Computed values

an isolated pair of neutral Al and Ga atoms, lowest electronic state found, relative to the separate atoms
functional: scalar-relativistic LDA
remark: not checked against measurements
pair potential V(r) at r = 0.2 Å: 7689.0 eV
pair potential V(r) at r = 0.25 Å: 4842.0 eV
pair potential V(r) at r = 0.3 Å: 3164.4 eV
pair potential V(r) at r = 0.35 Å: 2140.0 eV
pair potential V(r) at r = 0.4 Å: 1488.9 eV
pair potential V(r) at r = 0.45 Å: 1067.8 eV

activated complex in the gas-phase reaction between SiCl3(CH2CH2CH3) and Si(NH2)(OSiH3)3 yielding SiCl2(NH2)(CH2CH2CH3) and SiCl(OSiH3)3, singlet path, step 1 of 2; second reactant: a molecular model of an amino group on oxide; surface modeled: silicon oxynitride
functional: ωB97X-D3(BJ)
imaginary frequency magnitude: 76 cm-1
net charge of the first reactant fragment from Hirshfeld population analysis: -0.16 e

reaction Ti(N(CH3)2)4* → Ti(N(CH3)2)3* + N(CH3)2* on Si-terminated TiSi(210) (axes b < c < a)
functional: rev-vdW-DF2
remark: the barrier may be too low, as DFT didn't follow the whole path
dTS(Ti-N), breaking bond: 2.72 Å
abs(ν_imag) at the TS, rigid slab: 44 cm-1
net Bader charge of the adsorbate at the transition state: -0.21 e
ZPE difference between transition state and initial state: 0.02 eV

periclase (MgO), O-site C, spin-1/2 center with charge +3, near-Cs symmetry
functional: r2SCAN on HSE06 geometries
remark: this charge is never the stable one
integrated spin density summed over all C sites: 0.62 electrons
integrated spin density summed over all Mg sites: 0.10 electrons
integrated spin density summed over all O sites: 0.28 electrons